Crystal & Space group & System & Functional & Result \\
\hline
KZnN3O6 & R3 & - & GGA-PBEsol & formation energy per atom -0.75 eV atom⁻¹ \\
Cd1 F6 Mg1 Rb2 & Fm-3m & +2% biaxial strain in the (001) plane, other dimensions held & r²SCAN & E$_{strained}$ − E$_{unstrained}$ 5.146 meV per atom; mean biaxial stress (tension positive) 3.115 GPa \\
In1 N1 Ni2 Sc1 & P4/mmm & - & r²SCAN & average volume per atom 13.6 Å³ per atom \\
Co3 Nb2 Ti4 & P-3m1 & - & SevenNet-l3i5 (machine-learned potential) & average volume per atom 14.5 Å³ per atom \\